DFT results

PW91 predicts that GeSiO4 (space group P-6m2) (remark: doubtful: it includes the strain energy of another functional's geometry) has a heat of formation of -2.09 eV/atom.
PBEsol gives AlCNi3 (space group Pm-3m) (-0.75% (001) biaxial strain) a D(E) averaged from about 0.2 eV below to about 0.2 eV above EF of 0.401 states/eV per atom, a strain energy Es of 1.739 meV per atom and an avg. in-plane stress (+ = tension) of -3.618 GPa.
PBE gives Cd6S3Se2Te (space group P4/mmm) (under 8 GPa) a calculated band gap of 0.00 eV.
PBE+rVV10L predicts that ZrZnP (space group P-62m) (+2.4% [0001] uniaxial strain) has a mean atomic volume of 16.2 Å³/atom.
LDA predicts that TaNbN2 (space group P-6) has a D(E) averaged from about 0.4 eV below to about 0.4 eV above EF of 0.095 states/eV per atom.
PBEsol gives a sheet of W4Te3S5 (remark: doubtful) a work function of 5.10 eV.
rev-vdW-DF2 predicts that HfMoSe3Te (space group P3m1) (+3% (0001) biaxial strain) has a mean atomic volume of 24.5 Å³/atom.
r2SCAN predicts that copper (space group Im-3m) has a D(E) averaged from about 0.2 eV below to about 0.2 eV above EF of 0.293 states/eV per atom and an avg. Fermi velocity vF of 11.40 10⁵ m/s.
PET-OMAD-S+D3(BJ) (machine-learned potential) gives ZB indium monophosphide (+1% (001) biaxial strain) a lowest ω_opt(Γ) (< 0 if imaginary) of 302.5 cm-1.
r2SCAN gives Li4BaMgSi2 (space group Pmm2) (-2.4% (100) biaxial strain) a mean atomic volume of 20.3 Å³/atom.
SevenNet-l3i5 (machine-learned potential) gives Au7Cu3 (space group C2) (+1.5% (100) biaxial strain) a mean atomic volume of 16.7 Å³/atom.
PET-OMAD-S (machine-learned potential) predicts that Ta2Nb2TiC5 (space group Cm) (-1.2% (010) biaxial strain) has a strain energy Es of 5.141 meV per atom and an avg. in-plane stress (+ = tension) of -6.434 GPa.
HSE06@PBE predicts that SnGe3S2Se2 (space group Pm) has a calculated band gap of 1.20 eV.
PBEsol predicts that GaAlBi2 (space group P3m1) (-0.8% [0001] uniaxial strain) has a lattice parameter along the a axis of 4.480 Å, a lattice parameter c of 7.298 Å, a theoretical density of 6.738 g/cm³, a mean nearest-neighbour distance of 2.738 Å, a minimum distance from Bi to its nearest neighbors of 2.736 Å and a longest Bi bond length in the first coordination shell of 2.754 Å.
revPBE gives cubic CuRh2O4 (-0.5% (001) biaxial strain) a net magnetization of 0.00 μ_B/atom.
TPSS gives TaNb4N5 (space group Amm2) a calculated band gap of 0.00 eV.